Computed values

* Nb2Fe9Ni3P7 in P-6, (12-31) surface: r²SCAN non-dissociative H2O adsorption energy with the r2SCAN functional -0.85 eV